First-principles data

1. SrAu2AgGe in Imm2: PET-MAD-S 1.6 (machine-learned potential) (remark: without LO-TO splitting) highest optical phonon frequency at Γ 211 1/cm